Task: estimate the HSE06 on r2SCAN geometries result for an O atom (bonded to 1 In, 1 Ga and 2 Zn at 1.80 to 2.30 Å) in amorphous InGaZnO4 of low density (5.24 g/cm³) (defect-free, quenched sample 6) (remark: such values missed their lab check; a learned potential made the glass).
Answer: electric quadrupole coupling constant C_Q of the O-17 nucleus 3.84 MHz

Q: What does r2SCAN+rVV10 give for the reaction O-H* + O-Si(OEt)3* → (O)2Si(OEt)2* + EtOH (later ligand exchange; following O-H* + Si(OEt)4 → O-Si(OEt)3* + EtOH; the grafted Si is bonded to one O of the surface) on amorphous SiO2 with 4.1×10¹⁴ OH/cm² (1.45 nm² cell) (remark: one patch of a glass that a learned potential made)?
A: The length of the newly formed Si-O bond in the product is 1.64 Å and the length of the newly formed H-O bond in the product is 0.97 Å.